First-principles data

C substituting for Si close to the interface between SiO₂ and 4H-SiC(112̄0), layer: amorphous SiO₂, distance from interface 2: 0.6 Å, bonded atoms: 1 C + 3 O
functional: r2SCAN
remark: one site in one model; involves a charge that breaks a bond of the interface's own; its depth differs with its charge; the same calculation in HSE06 missed its lab check
position of the -1/-2 charge transition level relative to the valence-band maximum of 4H-SiC: 2.46 eV

C substituting for Si close to the interface between Al₂O₃ and 4H-SiC(0001), Si-face (0001) 4H-SiC/Al₂O₃ interface 1, 1.0 Å into the 4H-SiC, 3C+1O coordination
functional: TASK
remark: one site in one model; a metastable level in HSE06; includes a wider rearrangement of the stack; not converged with the cell's size; an unsure charge correction; the same calculation in HSE06 missed its lab check
position of the -1/-2 charge transition level relative to the valence-band maximum of 4H-SiC: 1.26 eV